Task: estimate the r²SCAN result for BaCa2O5Rh [Immm].
Answer: mass per unit volume 5.37 g/cm^3, energy above the convex hull of competing phases 15 meV per atom and cohesion energy 5.32 eV atom⁻¹

Task: estimate the r²SCAN result for BLu3O6 [Pnma].
Answer: mass per unit volume 8.68 g/cm^3, energy above the convex hull of competing phases 61 meV per atom and cohesion energy 7.16 eV atom⁻¹

Q: What does rev-vdW-DF2 give for IOPr [P4/nmm]?
A: The mass per unit volume is 6.09 g/cm^3 and the energy above the convex hull of competing phases is -146 meV per atom.

Task: estimate the r²SCAN+rVV10 result for AsBaPt [P-6m2] (spin-paired calculation).
Answer: mass per unit volume 8.79 g/cm^3, cohesion energy 4.93 eV atom⁻¹ and DOS at the Fermi level 0.552 per eV per atom

Task: estimate the r²SCAN result for GdLaO3 [P3m1].
Answer: mass per unit volume 7.46 g/cm^3 and cohesion energy 6.97 eV atom⁻¹

Q: What does r²SCAN+U give for F4FeMn [I4_1md]?
A: The mass per unit volume is 4.06 g/cm^3 and the energy above the convex hull of competing phases is 4 meV per atom.

Q: What does r²SCAN give for CuLiO8Pt6 [Pmm2] (spin-paired calculation)?
A: The mass per unit volume is 12.38 g/cm^3, the cohesion energy is 4.56 eV atom⁻¹ and the DOS at the Fermi level is 0.232 per eV per atom.

Q: What does r²SCAN give for MnN5Nb4 [R-3m]?
A: The mass per unit volume is 7.84 g/cm^3, the energy above the convex hull of competing phases is 11 meV per atom, the cohesion energy is 6.47 eV atom⁻¹ and the DOS at the Fermi level is 0.15 per eV per atom.

Task: estimate the r²SCAN result for YAuSi [P63/mmc].
Answer: mass per unit volume 8.40 g/cm^3, cohesion energy 4.99 eV atom⁻¹ and DOS at the Fermi level 0.44 per eV per atom

Q: What does r²SCAN give for Ac2CuO4 [I4/mmm]?
A: The mass per unit volume is 9.47 g/cm^3 and the cohesion energy is 6.00 eV atom⁻¹.

Q: What does r²SCAN give for MnNi2Zn2 [P2/m]?
A: The mass per unit volume is 8.19 g/cm^3, the energy above the convex hull of competing phases is 45 meV per atom, the cohesion energy is 3.30 eV atom⁻¹ and the DOS at the Fermi level is 0.39 per eV per atom.

Q: What does r²SCAN give for Co2Fe5Ga [P4/mmm]?
A: The mass per unit volume is 8.16 g/cm^3, the energy above the convex hull of competing phases is 69 meV per atom, the cohesion energy is 4.56 eV atom⁻¹ and the DOS at the Fermi level is 0.63 per eV per atom.

Task: estimate the GGA-PBEsol result for CsLi2AsS4 [I-42m].
Answer: mass per unit volume 2.98 g/cm^3

Task: estimate the r²SCAN+U result for FeKO2 [P4_12_12].
Answer: mass per unit volume 3.26 g/cm^3 and energy above the convex hull of competing phases -69 meV per atom

Q: What does r²SCAN+rVV10 give for OSn2Te [P2_1/m]?
A: The mass per unit volume is 6.39 g/cm^3, the energy above the convex hull of competing phases is 129 meV per atom and the cohesion energy is 3.82 eV atom⁻¹.

Q: What does r²SCAN+U give for F6FeSn [P-1]?
A: The mass per unit volume is 4.36 g/cm^3 and the energy above the convex hull of competing phases is -55 meV per atom.